Simulation summary

| Formula | Space group | System | Method | Remark | Result |
|---|---|---|---|---|---|
| gaseous BF | - | name: boron monofluoride | binary-encounter-Bethe (BEB) theory on Hartree-Fock orbitals with an ωB97M-V threshold | not checked against measurements | σ_ion (total, electron impact, 100 eV) 2.69 Å²; σ_ion (total, electron impact, 200 eV) 2.28 Å²; σ_ion (total, electron impact, 500 eV) 1.43 Å²; σ_ion (total, electron impact, 1000 eV) 0.896 Å² |
| gaseous TeF2 | - | name: tellurium difluoride | r2SCAN-D4//ωB97X-D3(BJ) | not checked against measurements | VIE 9.13 eV; adiabatic ionization potential 9.08 eV; vertical electron affinity 0.83 eV; anion vertical electron detachment energy (VEDE) 2.97 eV |
| reaction Rh(C2H4)2Cp(g) + 1/4 CH3OH(g) → Rh(s) + 2 C2H4(g) + 5/2 C2H2(g) + 1/4 CO(g) + 1/2 H2(g) | - | - | ωB97M(2) with measured sublimation enthalpies | the same calculation in ωB97M-V missed its lab check | ΔH_r at 298 K 5.38 eV |
| dissociative electron capture by gaseous SeCl3 to give SeCl2⁻ and atomic chlorine | - | - | B2GP-PLYP-D3(BJ)//ωB97X-D3(BJ) | not checked against measurements | 0 K thermochemical limit for the reaction -1.40 eV |
| oxygen substituting for nitrogen at the 180-degree domain wall on (21-30) in wurtzite AlN | - | an IDB* with a kink every 2½ cells, whose step moves those kinks, charge +1, one defect per 82 Å² of wall | r2SCAN+rVV10 | not checked against measurements; uncorrected for its images' field, which can attract the wall | domain-wall step barrier through the defect, easier direction 0.857 eV; ΔE‡ of the domain-wall step through the defect, harder direction 0.859 eV; overall DW propagation barrier across the defect site (easier direction) 1.166 eV; overall activation energy for the domain wall to cross the defect, harder direction 1.234 eV |
| CCCHCO* dissociation into CHCO* and C2* on W(110) | - | - | RPBE//rev-vdW-DF2 | not checked against measurements | Δ_rE for separately adsorbed species -0.96 eV |
| wurtzite ZnO | P6_3mc, No. 186 | Sn incorporated on the Zn sublattice (Sn_Zn) | DD-RSH-CAM | a less sure level; the host's gap may be too wide | double donor level (1+/2+) above E_v 3.39 eV; double donor level (1+/2+) below E_c 0.55 eV; donor level (0/1+) above E_v 3.72 eV; donor level (0/1+) below E_c 0.22 eV |
| clean (110) face of TiO2 in the rutile structure | - | N atom (in C6H18HfN3; bonded to 2 C and Hf; N-C 1.45 Å, N-Hf 2.04 Å) of the adsorbed product of the step Hf(NMe2)4 → Hf(NMe2)3* + NMe2*, coverage 0.87 per nm² | HSE06 ΔSCF on r2SCAN+rVV10 geometries | its lab check passed, but had no case like this; the product may have lower forms | N 1s XPS peak position on a binding-energy scale zeroed at the adsorbate-free surface's vacuum level and calibrated with one measured line 403.42 eV |
| amorphous SiO2 surface at a coverage of 4.1 OH per nm² | - | C atom (in a molecule with no bond to the surface; bonded to 3 H and C) of intact adsorbed Si(nPr)(OMe)3, coverage 0.69 per nm² | HSE06 ΔSCF on r2SCAN+rVV10 geometries | not checked against measurements; one small patch, and a learned potential made the glass; the surface is metastable, as it has a lower form | core-level C 1s binding-energy shift (relative to C bonded to 3 H and C in gaseous Si(nPr)(OMe)3) -0.96 eV |
| pristine Ru(0001) | - | reacted TiI4 (split into I3Ti (on Ru) and I (on Ru)), coverage 0.99 per nm² | r2SCAN on r2SCAN+rVV10 geometries | other products may be lower | adsorbate-modified work function 3.81 eV |
| Si-I | - | substitutional N (N_Si), net spin 1 μB at charge 0 and 0 μB at charge -1 | HISS | such values missed their lab check | Franck-Condon photoionization energy for electron release from charge -1 0.48 eV; vertical transition energy for radiative hole capture, initial charge state -1 0.94 eV |
| amorphous InGaZnO4 generated with a cooling rate of 270 K/ps | - | O atom (bonded to 2 In and 1 Zn; 2.84 Å from the defect) at an O vacancy (charge +2; the missing O was bonded to 1 In, 2 Ga and 1 Zn; nearest metals Ga at 2.1 Å, In at 2.2 Å, Ga at 2.3 Å, Zn at 2.4 Å and Ga at 3.6 Å) | DFT (r2SCAN) | such values missed their lab check; a learned potential made the glass | ¹⁷O quadrupole coupling constant (C_Q) 5.38 MHz; η_Q 0.88 |
| gas-phase addition of HCHO to MoO2I2 to form Mo(HCOO)(OH)I2 | - | - | PW6B95-D3(BJ)//ωB97X-D3(BJ) | not checked against measurements | ΔH_rxn at 298 K -54.9 kJ mol⁻¹ |
| TiN(111) slab capped by a complete O plane in place of the next N plane, with one O–H bond per three capping O atoms | - | C atom (in C6H16N, which has no bond to the surface; bonded to 2 H, N and C; one of 3 alike) of reacted NEt3 (turned into C6H16N (with H from the slab, with no bond to the surface)), coverage 1.08 per nm² | RPBE ΔSCF on r2SCAN+rVV10 geometries | not checked against measurements; an idealized termination; other products may be lower; the hole is probably overscreened in this small cell; a charge-transfer final state, so the main line may lie higher | core-level C 1s binding-energy shift (relative to C bonded to 2 H, N and C in gaseous NEt3, after adding the adsorbate-free surface's work function) 0.07 eV |
| H-precovered Al0.25Ga0.75N(0001) | - | reaction Mg(C5H5)2(g) + H* → MgC5H5* + C5H6(g) (exchange with a surface group; the molecule's C atom bonds to the surface group's H atom, and the rest of the molecule stays on the surface) at a surface Ga atom, H on three top atoms in four, 1.04 nm² cell | rev-vdW-DF2//r2SCAN+rVV10 | not checked against measurements; one random arrangement of the alloy; other bonds change too | reaction energy with both reactants and products at infinite separation 0.49 eV; reaction energy from separated reactants to adsorbed products, before desorption -0.19 eV; desorption energy of the gaseous product 0.68 eV |
| cubic Mo3Si | Pm-3n, No. 223 | unsupported 0.46-nm-thick nanosheet with (111) faces, made, 7 atomic layers, both faces Si-terminated, 300 K, current along [10-1] | PBEsol on rescaled r2SCAN geometries | not checked against measurements | conductance per unit width in the ballistic limit 1.77 G₀/nm; area-specific ballistic conductance G_bal/A 0.301 ×10¹⁵ S/m²; area-normalized ballistic conductance relative to bulk 0.391; relative conductivity σ/σ_bulk (constant-τ approximation, same τ for both) 0.0978 |
| cubic AlNi | Pm-3m, No. 221 | step along [010] on the Al-terminated (100) surface, unreconstructed, one layer high, from the vicinal (401) surface with terraces 11.4 Å wide, second lowest-energy edge termination in PBEsol at midway chemical potentials, whose least coordinated atom is Al with 6 neighbours, with 0.5 more Al atoms per period than the crystal and its terraces would have | DFT (PBEsol) | such dipoles came out smaller than the few measured ones | step dipole per period along the edge (positive values lower the work function) -0.086 D |
| amorphous In-Ga-Zn-O (In:Ga:Zn = 1:4:1) | - | Ga atom (neighbours O at 1.89, 1.91, 1.92, 1.94 and 2.20 Å; nearest metal Ga at 3.00 Å; 2.07 Å from the defect) at an O vacancy (charge +2; the missing O was bonded to 1 In and 2 Ga; nearest metals Ga at 2.1 Å, Ga at 2.3 Å, Ga at 2.5 Å, In at 2.9 Å and Ga at 2.9 Å) | HSE06 on r2SCAN geometries | such values missed their lab check; a learned potential made the glass | ⁷¹Ga NMR quadrupolar coupling parameter C_Q 19.1 MHz; η_Q 0.81 |
| Al/Co-terminated CoAl(110) with one Co atom 4.1 Å below the surface replaced by F | - | F relaxes off the site | rev-vdW-DF2 | this method missed its lab check on pure metals | substitutional defect formation energy E_f (F source: gaseous HF − ½ H2, Co sink: ferromagnetic solid Co) 2.36 eV |
| Si-alloyed polar Pca2₁ HfO2 with Si on 6.25% of cation sites | - | (111) film at +2% biaxial strain, one quasi-random Hf30Si2O64 cell, uniform polarization reversal through the tetragonal structure | r2SCAN+rVV10 | the polar phase is strongly distorted; the tetragonal structure is distorted | mean anion shift relative to the cation sublattice 0.373 Å; average effective charge carried by an anion during switching -1.90 e |
| gas-phase reaction Rh(Me-amd)(C2H4)2 → Rh(Me-amd)(C2H4) + C2H4 | - | Me-amd: N,N'-dimethylacetamidinato | CCSD(T)//PBE0-D3(BJ) | not checked against measurements | enthalpy of bond dissociation at 298 K 168.5 kJ mol⁻¹ |
| gas-phase dissociation InH3(PH3)⁺ (in loosely held pieces) → InH3 + PH3⁺ | - | - | ωB97M-V//ωB97X-D3(BJ) | not checked against measurements | dissociation energy D_0 2.75 eV |
| amorphous In-Ga-Zn-O (In:Ga:Zn = 2:1:1) | - | Zn atom (bonded to 4 O; 3.36 Å from the defect) at interstitial H (charge -1; as H on metal; nearest metals Zn at 1.6 Å, Zn at 1.7 Å, In at 2.6 Å, Ga at 2.9 Å and Zn at 3.2 Å) | LAK on r2SCAN geometries | such values missed their lab check; a learned potential made the glass; usually not the lowest form at this charge; includes a lasting rearrangement of the glass | C_Q (e²qQ/h) of ⁶⁷Zn 16.8 MHz |
| monoclinic HfO2 | P2_1/c, No. 14 | Cu incorporated on the Hf sublattice (Cu_Hf), charge -1, spin 1, about C1 symmetry, nucleus: O with 3 Hf at 2.11 to 2.21 Å and 1 Cu at 2.31 Å, 2.31 Å from the atom with the most spin | hybrid DFT (HSE06) | the ground state is unsure | ¹⁷O HFC principal value A_ii (lowest in magnitude) -6.24 MHz; principal component of A(¹⁷O) with the second-largest magnitude -6.35 MHz; largest-magnitude principal value of the ¹⁷O hyperfine tensor -22.4 MHz; core-polarization contribution to the ¹⁷O isotropic hyperfine coupling constant 4.17 MHz |
| Si3Ge (P-4m2) with In on 1.04% of the Si sites (3.8×10²⁰ cm⁻³) | - | ordered alloy, periodic array of neutral dopants, site beside 2 Si and 2 Ge, at the undoped r2SCAN lattice, site symmetry mm2 | DFT (r2SCAN) | not checked against measurements; another form is close in energy, and other methods may prefer it | c-axis lattice strain upon cell relaxation 0.183 %; linear strain transverse to c on releasing the cell constraint 0.135 %; fractional lattice constant change divided by dopant number density 4.00 Å^3; calculated change in E_g due only to the lattice strain from the dopants 0.008 eV |
| the gas-phase reaction ZrCl3(NEtMe) → ZrCl2(NEtMe) + Cl | - | - | a collision-limit estimate on r2SCAN-D4//PBE0-D3(BJ) | not checked against measurements | upper limit of log10 k∞ (k∞ in s⁻¹) at 200 °C -37.3; upper limit of log10 k∞ (k∞ in s⁻¹) at 300 °C -27.8; upper limit of log10 k∞ (k∞ in s⁻¹) at 400 °C -21.2 |
| interstitial Co solute atom in hydrogen-containing amorphous silicon nitride (SiN:H, 20% H) | - | charge +1, Fermi level at mid-gap, mean over cells' lowest sites | DD-PBE0 on r2SCAN geometries | not checked against measurements; the glass is a bond-switching model; the glass settled further in some cells | solution energy relative to a free cobalt atom -2.20 eV |
| pseudomorphic Pt overlayer on clean TiN(100) | - | - | DFT (PBEsol) | the same calculation in r2SCAN+rVV10 missed its lab check on wetting; the program warned about an electronic state | average energy per atom to desorb the whole first monolayer as free atoms 5.31 eV |
| gas-phase reaction TiCp2Me2 + HF → TiCpMe2F + CpH | - | - | r2SCAN-D4//PBE0-D3(BJ) | not checked against measurements; the barrier from the reactants' complex may be much higher | enthalpy of activation at 298 K (one step, relative to separated reactants) 46.5 kJ mol⁻¹ |
| the gas-phase dissociative ionization e⁻ + RuS2 → RuS + S⁺ + 2 e⁻ | - | - | B2GP-PLYP-D3(BJ)//ωB97X-D3(BJ) | not checked against measurements; a ground state's spin is unsure | 0 K thermochemical limit for the reaction 14.22 eV |
| amorphous In-Ga-Zn-O (In:Ga:Zn = 1:1:4) | - | O atom (bonded to 1 Ga and 3 Zn; 3.11 Å from the defect) at an O vacancy holding one H (charge +1; as H on metal; the missing O was bonded to 1 In, 1 Ga and 1 Zn; nearest metals In at 1.8 Å, Zn at 2.5 Å, Ga at 2.6 Å, In at 3.2 Å and Zn at 3.4 Å) | HSE06 on r2SCAN geometries | such values missed their lab check; a learned potential made the glass | ¹⁷O quadrupole coupling constant (C_Q) -2.38 MHz |
| dissociative attachment process e + GeF3I → I⁻ + GeF3 in the gas phase | - | - | CCSD(T)//ωB97X-D3(BJ) | not checked against measurements | 0 K thermochemical limit for the reaction -0.16 eV |